Crystal & Space group & Theory & Remark & Energy of mixing ΔE_mix (reference states: TiRu2Si and TiOs2Si, both in space group Fm-3m) [meV/atom] \\
\hline
Ti2Os3RuSi2 & Pn-3m & optB86b-vdW & doubtful: it includes the strain energy of another functional's geometry & 0.639 \\